DFT results

At the HSE06 on r2SCAN geometries level, an O atom (neighbours Ga at 1.89 Å (which has 6 O), In at 2.11 Å (5 O), In at 2.26 Å (4 O); 2.88 Å from the defect) at an O vacancy (charge 0; the missing O was bonded to 2 In and 1 Ga; nearest metals Ga at 1.7 Å, In at 1.9 Å, In at 2.7 Å, In at 3.5 Å and In at 3.6 Å) in amorphous InGaZnO4 (remark: such values missed their lab check; a learned potential made the glass) shows a quadrupole coupling C_Q of ¹⁷O of 4.18 MHz and a field-gradient asymmetry η of 0.35.